transition-state theory on r²SCAN+rVV10 predicts that the reaction [C5H7O2]* + Mo(C6H6)2 → [C5H7O2]Mo(C6H6)* + C6H6 at a full inhibitor layer of acetylacetone (enol) (bound by Hacac + OH* → C5H7O2* + H2O; 3.6 per nm²), less one molecule per cell, on amorphous Al2O3 with 7.2 OH per 100 Å² of surface (cell footprint 1.11 nm², gas pressure set to 10 Pa) (remark: not checked against measurements; a lower path may exist; an unconfirmed saddle; one patch of a glass that a learned potential made; the slab has a lower form; with estimated vibrations) has an Arrhenius activation energy referenced to the adsorbed state at 250 °C of 2.27 eV, a lg(A/s⁻¹) for the forward reaction of the adsorbed reactant, T = 250 °C of 13.5, a lg(k/s⁻¹) for the reaction starting from the adsorbed state, 250 °C of -8.4 and a log10 of the reverse rate constant in s⁻¹ at 250 °C of 0.1. ωB97M-V//ωB97X-D3(BJ) gives the gas-phase dissociation PhEt⁺ → Ph⁺ + C2H5 (parent molecule: ethylbenzene) (remark: not checked against measurements) a dissociation energy at 0 K of 3.86 eV. rev-vdW-DF2 predicts that the band of the torsion of OH bonded to Si (mixed with the rock of CH3 bonded to N; the higher in wavenumber of 2 such; one mode per cell) at the reacting site after the step O-H* + SiMe3(NMe2) → O-SiMe2(NMe2)* + CH4 on SiO2 (amorphous, surface OH: 4.1 nm⁻²) (supercell cross-section 1.5 nm²) (remark: not checked against measurements; one small patch, and a learned potential made the glass; the product may have lower forms) has an IR intensity per cell with the field normal to the surface of 1.4 km/mol. scalar-relativistic Hartree-Fock gives the Fe–Cs pair (neutral atoms, isolated) (head-on impact, CM-frame energies, lowest electronic state obtained) (remark: not checked against measurements) a minimum approach distance at an energy of 3 eV of 2.409 Å, a minimum approach distance at an energy of 10 eV of 1.821 Å, a minimum approach distance at an energy of 30 eV of 1.451 Å, a minimum approach distance at an energy of 100 eV of 1.122 Å, a minimum approach distance at an energy of 300 eV of 0.874 Å and a minimum approach distance at an energy of 1000 eV of 0.626 Å.